Calculated properties

Within DFT (LDA), SnCdTlKSe4 in I222, orthorhombic is found to have a harmonic average of the effective mass of holes over crystal directions of 0.999 m_0.
Within DFT-r2SCAN, AlGa2B2As5 in Imm2, orthorhombic is found to have a harmonic average of the effective mass of holes over crystal directions of 0.202 m_0.